Calculated properties

CsTlK2S2 (Pmn21) was studied in WC (remark: doubtful: it includes the strain energy of another functional's geometry), where its energy of mixing from CsKS and TlKS in the Pnma structure equals 2.381 meV/atom.